| formula | symmetry | method | result |
|---|---|---|---|
| Zr6VRu5 | Immm | r2SCAN | ω_p 3.23 eV; Fermi velocity v_F (rms) 4.53 ×10⁵ m/s; ρλ 23.5 ×10⁻¹⁶ Ω m²; min. plasma freq. 3.09 eV; plasma frequency along the direction where it is highest 3.47 eV; ρλ along the most favorable axis 21.2 ×10⁻¹⁶ Ω m² |
| HgSnSe | Cmme | r²SCAN+rVV10 | product of resistivity and electron mean free path along the least favourable axis 55.4 ×10⁻¹⁶ Ω m² |